[rVV10] CrMoS4Cl (P4/nmm, tetragonal): magnetization M = 0.0 Bohr magnetons per atom